Simulation summary

When the aqueous [Cd(C2H8N2)(OH)(H2O)2]⁺ ion (distorted trigonal bipyramidal, singlet, ligand bound by 2 amine N; ligand, in any protonation state: ethylenediamine) is calculated with B3LYP-D4/C-PCM with no outer waters, the minimum bond length between Cd and the ligand's amino N is 2.308 Å, the longest Cd–N(amine) bond length is 2.360 Å, the length of the Cd–O(H) bond is 2.127 Å, the shortest Cd–O(aqua) bond length is 2.403 Å and the greatest cadmium–oxygen bond length to an aqua ligand is 2.492 Å.